First-principles data

| Compound | System | Functional | Remark | Result |
|---|---|---|---|---|
| silanol-terminated SiO2 (α-cristobalite, (101) face) with 4.9 single ≡Si–OH sites per nm² | C atom (in C4H12N2Sb; bonded to 3 H and N; one of 4 alike) of the adsorbed product of the step O-H* + Sb(NMe2)3 → O-Sb(NMe2)2* + HNMe2, coverage 0.61 per nm² | r²SCAN ΔSCF on r²SCAN+rVV10 geometries | not checked against measurements; the product may have lower forms; less sure, as electrons probably drifted into a level that the hole pulls down | core-level C 1s binding-energy shift (relative to C bonded to 3 H and N in gaseous Sb(NMe2)3) 0.17 eV; final-state (screening) part of the C 1s shift (relative to C bonded to 3 H and N in gaseous Sb(NMe2)3) -0.56 eV |
| hydroxylated α-Al2O3(0001), with 15.3 bridging OH per nm² | C atom (in a molecule with no bond to the surface; bonded to 3 H and Si; one of 3 alike) of intact adsorbed SiMe3(NEt2), coverage 0.73 per nm² | PBEsol ΔSCF on r²SCAN+rVV10 geometries | not checked against measurements | core-level C 1s binding-energy shift (relative to C bonded to 3 H and Si in gaseous SiMe3(NEt2)) -0.64 eV |
| amorphous HfO2 with 6.7 OH per nm² | C atom (in C6H17HfN2O; bonded to 3 H and N; one of 2 alike) of the adsorbed product of the step O-Hf(NEtMe)3* + H2O → O-Hf(NEtMe)2(OH)* + HNEtMe (earlier: Hf(NEtMe)4 binds at O-H and loses NEtMe as HNEtMe), coverage 0.84 per nm² | r²SCAN ΔSCF on r²SCAN+rVV10 geometries | not checked against measurements; one small patch, and a learned potential made the glass; the product may have lower forms | core-level C 1s binding-energy shift relative to C bonded to 3 H and N in gaseous Hf(NEtMe)4, a mean over 4 such atoms -1.15 eV; ΔBE_initial(C 1s) vs. C bonded to 3 H and N in gas-phase Hf(NEtMe)4, 4-atom mean -0.44 eV; ΔE_FS(C 1s) vs. ⟨C(3 H, N)⟩ over 4 atoms in Hf(NEtMe)4(g) -0.71 eV |
| 1 ML H(fcc)/Ru(0001) | C atom (in C8H23N2Si; bonded to 2 H, N and C; C-N 1.46 Å, C-C 1.52 Å; one of 2 alike) of reacted SiH2(NEt2)2 (turned into C8H23N2Si (with H from the slab, on Ru)), coverage 0.63 per nm² | PBEsol ΔSCF on r²SCAN+rVV10 geometries | not checked against measurements; other products may be lower; the hole is probably overscreened in this small cell | core-level C 1s binding-energy shift (relative to C bonded to 2 H, N and C in gaseous SiH2(NEt2)2, after adding the adsorbate-free surface's work function) -0.24 eV |